Computed values

Formula  Space group  Case  Method  Remark  Result
Ga  Cmcm  r2SCAN structure, axes a < c < b  r2SCAN + Boltzmann transport with a constant mean free path  this method missed its lab check; the lattice has imaginary phonons at 295 K in one or more functionals; the mean Hall coefficient's sign depends on the scattering that is assumed; the bands' parts of the mean Hall coefficient nearly cancel, so unequal scattering could change even its sign  initial slope dρ_H/dB of the ordinary Hall resistivity for B ∥ a at 295 K (negative if electron-like) 0.046 ×10⁻¹⁰ m³/C; initial slope dρ_H/dB of the ordinary Hall resistivity for B ∥ b at 295 K (negative if electron-like) 0.200 ×10⁻¹⁰ m³/C; 295 K low-field ordinary Hall coefficient (B along c, electrons negative, holes positive) -0.347 ×10⁻¹⁰ m³/C; direction-averaged ordinary low-field Hall coefficient R_H at 295 K (negative for electrons) -0.034 ×10⁻¹⁰ m³/C
CaSiZn  P6_3/mmc, hexagonal  crystal structure from r2SCAN  r2SCAN + Boltzmann transport with a constant mean free path  this method missed its lab check; the mean Hall coefficient's sign depends on the scattering that is assumed  initial slope dρ_H/dB of the ordinary Hall resistivity for B ∥ a at 295 K (negative if electron-like) -64.8 ×10⁻¹⁰ m³/C; 295 K low-field ordinary Hall coefficient (B along c, electrons negative, holes positive) 42.2 ×10⁻¹⁰ m³/C; direction-averaged ordinary low-field Hall coefficient R_H at 295 K (negative for electrons) -29.1 ×10⁻¹⁰ m³/C
HfOsSi  P-62m, hexagonal  crystal structure from r2SCAN  PBEsol + Boltzmann transport with a constant relaxation time  the same calculation in r2SCAN missed its lab check on Hall coefficients for a constant mean free path; a component's sign depends on the scattering that is assumed; so anisotropic that a polycrystal's value can lie far from the mean  initial slope dρ_H/dB of the ordinary Hall resistivity for B ∥ a at 295 K (negative if electron-like) -0.106 ×10⁻¹⁰ m³/C; 295 K low-field ordinary Hall coefficient (B along c, electrons negative, holes positive) -13.0 ×10⁻¹⁰ m³/C; direction-averaged ordinary low-field Hall coefficient R_H at 295 K (negative for electrons) -4.39 ×10⁻¹⁰ m³/C
α-ThSi2-type strontium disilicide  -  crystal structure from r2SCAN  HSE06 + Boltzmann transport with a constant mean free path  the same calculation in r2SCAN missed its lab check; a component's sign depends on the scattering that is assumed  initial slope dρ_H/dB of the ordinary Hall resistivity for B ∥ a at 295 K (negative if electron-like) 1.97 ×10⁻¹⁰ m³/C; 295 K low-field ordinary Hall coefficient (B along c, electrons negative, holes positive) -0.702 ×10⁻¹⁰ m³/C; direction-averaged ordinary low-field Hall coefficient R_H at 295 K (negative for electrons) 1.08 ×10⁻¹⁰ m³/C
L12 Rh3V  -  crystal structure from r2SCAN  LAK + Boltzmann transport with a constant mean free path  the same calculation in r2SCAN missed its lab check  weak-field ordinary Hall coefficient at 295 K 0.667 ×10⁻¹⁰ m³/C
titanium beryllide (TiBe12)  I4/mmm, tetragonal  crystal structure from r2SCAN  HSE06 + Boltzmann transport with a constant relaxation time  the same calculation in r2SCAN missed its lab check on Hall coefficients for a constant mean free path; so anisotropic that a polycrystal's value can lie far from the mean  initial slope dρ_H/dB of the ordinary Hall resistivity for B ∥ a at 295 K (negative if electron-like) 1.96 ×10⁻¹⁰ m³/C; 295 K low-field ordinary Hall coefficient (B along c, electrons negative, holes positive) 6.12 ×10⁻¹⁰ m³/C; direction-averaged ordinary low-field Hall coefficient R_H at 295 K (negative for electrons) 3.35 ×10⁻¹⁰ m³/C
La3GaBr3  Pm-3m  r2SCAN structure  r2SCAN + spin-orbit coupling + Boltzmann transport with a constant relaxation time  the same calculation in r2SCAN missed its lab check on Hall coefficients for a constant mean free path; without dispersion, so weakly bound layers or chains may lie too far apart  weak-field ordinary Hall coefficient at 295 K -5.11 ×10⁻¹⁰ m³/C
GaPt2  Pmma, orthorhombic  structure optimized with r2SCAN, axes chosen so that a > c > b  r2SCAN + Boltzmann transport with a constant relaxation time  this method missed its lab check on Hall coefficients for a constant mean free path  initial slope dρ_H/dB of the ordinary Hall resistivity for B ∥ a at 295 K (negative if electron-like) -27.6 ×10⁻¹⁰ m³/C; initial slope dρ_H/dB of the ordinary Hall resistivity for B ∥ b at 295 K (negative if electron-like) -30.6 ×10⁻¹⁰ m³/C; 295 K low-field ordinary Hall coefficient (B along c, electrons negative, holes positive) 3.85 ×10⁻¹⁰ m³/C; direction-averaged ordinary low-field Hall coefficient R_H at 295 K (negative for electrons) -18.1 ×10⁻¹⁰ m³/C
RhScSi2  Pnma, orthorhombic  r2SCAN-relaxed structure, b < a < c  LAK + Boltzmann transport with a constant mean free path  the same calculation in r2SCAN missed its lab check; may not be converged; so anisotropic that a polycrystal's value can lie far from the mean  initial slope dρ_H/dB of the ordinary Hall resistivity for B ∥ a at 295 K (negative if electron-like) -8.59 ×10⁻¹⁰ m³/C; initial slope dρ_H/dB of the ordinary Hall resistivity for B ∥ b at 295 K (negative if electron-like) 0.208 ×10⁻¹⁰ m³/C; 295 K low-field ordinary Hall coefficient (B along c, electrons negative, holes positive) 12.4 ×10⁻¹⁰ m³/C; direction-averaged ordinary low-field Hall coefficient R_H at 295 K (negative for electrons) 1.33 ×10⁻¹⁰ m³/C
Cu2Sb2Sr  P4/nmm, tetragonal  crystal structure from r2SCAN  r2SCAN + spin-orbit coupling + Boltzmann transport with a constant mean free path  the same calculation in r2SCAN missed its lab check; so anisotropic that a polycrystal's value can lie far from the mean  initial slope dρ_H/dB of the ordinary Hall resistivity for B ∥ a at 295 K (negative if electron-like) 7.47 ×10⁻¹⁰ m³/C; 295 K low-field ordinary Hall coefficient (B along c, electrons negative, holes positive) 2.71 ×10⁻¹⁰ m³/C; direction-averaged ordinary low-field Hall coefficient R_H at 295 K (negative for electrons) 5.88 ×10⁻¹⁰ m³/C
LuRhSn  P-62m, hexagonal  crystal structure from r2SCAN  r2SCAN + spin-orbit coupling + Boltzmann transport with a constant mean free path  the same calculation in r2SCAN missed its lab check  initial slope dρ_H/dB of the ordinary Hall resistivity for B ∥ a at 295 K (negative if electron-like) 1.03 ×10⁻¹⁰ m³/C; 295 K low-field ordinary Hall coefficient (B along c, electrons negative, holes positive) 7.43 ×10⁻¹⁰ m³/C; direction-averaged ordinary low-field Hall coefficient R_H at 295 K (negative for electrons) 3.17 ×10⁻¹⁰ m³/C
orthorhombic nickel monosilicide  Pnma, orthorhombic  r2SCAN-relaxed structure, b < a < c  r2SCAN + Boltzmann transport with a constant relaxation time  this method missed its lab check on Hall coefficients for a constant mean free path  initial slope dρ_H/dB of the ordinary Hall resistivity for B ∥ a at 295 K (negative if electron-like) 1.02 ×10⁻¹⁰ m³/C; initial slope dρ_H/dB of the ordinary Hall resistivity for B ∥ b at 295 K (negative if electron-like) -2.97 ×10⁻¹⁰ m³/C; 295 K low-field ordinary Hall coefficient (B along c, electrons negative, holes positive) 1.23 ×10⁻¹⁰ m³/C; direction-averaged ordinary low-field Hall coefficient R_H at 295 K (negative for electrons) -0.240 ×10⁻¹⁰ m³/C
In2LiPd  Fm-3m, cubic  crystal structure from r2SCAN  HSE06 + Boltzmann transport with a constant mean free path  the same calculation in r2SCAN missed its lab check  weak-field ordinary Hall coefficient at 295 K 2.22 ×10⁻¹⁰ m³/C
IrLaP  I4_1md, tetragonal  crystal structure from r2SCAN  r2SCAN + Boltzmann transport with a constant relaxation time  this method missed its lab check on Hall coefficients for a constant mean free path; a component's sign depends on the scattering that is assumed  initial slope dρ_H/dB of the ordinary Hall resistivity for B ∥ a at 295 K (negative if electron-like) 1.77 ×10⁻¹⁰ m³/C; 295 K low-field ordinary Hall coefficient (B along c, electrons negative, holes positive) -0.684 ×10⁻¹⁰ m³/C; direction-averaged ordinary low-field Hall coefficient R_H at 295 K (negative for electrons) 0.951 ×10⁻¹⁰ m³/C
PtSbSe  P2_13, cubic  crystal structure from r2SCAN  r2SCAN + Boltzmann transport with a constant mean free path  this method missed its lab check; the mean Hall coefficient's sign depends on the scattering that is assumed; the bands' parts of the mean Hall coefficient nearly cancel, so unequal scattering could change even its sign  weak-field ordinary Hall coefficient at 295 K 1.85 ×10⁻¹⁰ m³/C
Be12Nb  I4/mmm, tetragonal  crystal structure from r2SCAN  r2SCAN + Boltzmann transport with a constant mean free path  this method missed its lab check  initial slope dρ_H/dB of the ordinary Hall resistivity for B ∥ a at 295 K (negative if electron-like) 3.02 ×10⁻¹⁰ m³/C; 295 K low-field ordinary Hall coefficient (B along c, electrons negative, holes positive) 6.81 ×10⁻¹⁰ m³/C; direction-averaged ordinary low-field Hall coefficient R_H at 295 K (negative for electrons) 4.29 ×10⁻¹⁰ m³/C
Al2CaGa2  I4/mmm, tetragonal  crystal structure from r2SCAN  HSE06 + Boltzmann transport with a constant relaxation time  the same calculation in r2SCAN missed its lab check on Hall coefficients for a constant mean free path; the mean Hall coefficient's sign depends on the scattering that is assumed; so anisotropic that a polycrystal's value can lie far from the mean  initial slope dρ_H/dB of the ordinary Hall resistivity for B ∥ a at 295 K (negative if electron-like) 2.65 ×10⁻¹⁰ m³/C; 295 K low-field ordinary Hall coefficient (B along c, electrons negative, holes positive) -1.62 ×10⁻¹⁰ m³/C; direction-averaged ordinary low-field Hall coefficient R_H at 295 K (negative for electrons) 1.23 ×10⁻¹⁰ m³/C
As2BaPd2  I4/mmm, tetragonal  crystal structure from r2SCAN  PBEsol + Boltzmann transport with a constant mean free path  the same calculation in r2SCAN missed its lab check; a component's sign depends on the scattering that is assumed; so anisotropic that a polycrystal's value can lie far from the mean  initial slope dρ_H/dB of the ordinary Hall resistivity for B ∥ a at 295 K (negative if electron-like) -0.364 ×10⁻¹⁰ m³/C; 295 K low-field ordinary Hall coefficient (B along c, electrons negative, holes positive) 1.64 ×10⁻¹⁰ m³/C; direction-averaged ordinary low-field Hall coefficient R_H at 295 K (negative for electrons) 0.304 ×10⁻¹⁰ m³/C
Ag2Sc  I4/mmm, tetragonal  crystal structure from r2SCAN  r2SCAN + spin-orbit coupling + Boltzmann transport with a constant relaxation time  the same calculation in r2SCAN missed its lab check on Hall coefficients for a constant mean free path; the mean Hall coefficient's sign depends on the scattering that is assumed  initial slope dρ_H/dB of the ordinary Hall resistivity for B ∥ a at 295 K (negative if electron-like) -3.10 ×10⁻¹⁰ m³/C; 295 K low-field ordinary Hall coefficient (B along c, electrons negative, holes positive) 1.28 ×10⁻¹⁰ m³/C; direction-averaged ordinary low-field Hall coefficient R_H at 295 K (negative for electrons) -1.64 ×10⁻¹⁰ m³/C
Au5Ca  F-43m, cubic  crystal structure from r2SCAN  PBEsol + Boltzmann transport with a constant mean free path  the same calculation in r2SCAN missed its lab check  weak-field ordinary Hall coefficient at 295 K -1.31 ×10⁻¹⁰ m³/C
LiNi2Si  Fm-3m, cubic  crystal structure from r2SCAN  r2SCAN + Boltzmann transport with a constant mean free path  this method missed its lab check; the bands' parts of the mean Hall coefficient nearly cancel, so unequal scattering could change even its sign  weak-field ordinary Hall coefficient at 295 K 0.114 ×10⁻¹⁰ m³/C
Al2Ge2Sr3  Immm, orthorhombic  r2SCAN-optimized geometry with lattice parameters a < b < c  PBEsol + Boltzmann transport with a constant mean free path  the same calculation in r2SCAN missed its lab check; so anisotropic that a polycrystal's value can lie far from the mean  initial slope dρ_H/dB of the ordinary Hall resistivity for B ∥ a at 295 K (negative if electron-like) -7.12 ×10⁻¹⁰ m³/C; initial slope dρ_H/dB of the ordinary Hall resistivity for B ∥ b at 295 K (negative if electron-like) -5.60 ×10⁻¹⁰ m³/C; 295 K low-field ordinary Hall coefficient (B along c, electrons negative, holes positive) 3.67 ×10⁻¹⁰ m³/C; direction-averaged ordinary low-field Hall coefficient R_H at 295 K (negative for electrons) -3.02 ×10⁻¹⁰ m³/C
CuP2Y  P4/nmm, tetragonal  crystal structure from r2SCAN  PBEsol + Boltzmann transport with a constant relaxation time  the same calculation in r2SCAN missed its lab check on Hall coefficients for a constant mean free path; the mean Hall coefficient's sign depends on the scattering that is assumed; so anisotropic that a polycrystal's value can lie far from the mean  initial slope dρ_H/dB of the ordinary Hall resistivity for B ∥ a at 295 K (negative if electron-like) -4.92 ×10⁻¹⁰ m³/C; 295 K low-field ordinary Hall coefficient (B along c, electrons negative, holes positive) 0.413 ×10⁻¹⁰ m³/C; direction-averaged ordinary low-field Hall coefficient R_H at 295 K (negative for electrons) -3.15 ×10⁻¹⁰ m³/C
La5Ru3Al2  I213  r2SCAN structure  r2SCAN + spin-orbit coupling + Boltzmann transport with a constant relaxation time  the same calculation in r2SCAN missed its lab check on Hall coefficients for a constant mean free path  weak-field ordinary Hall coefficient at 295 K 0.265 ×10⁻¹⁰ m³/C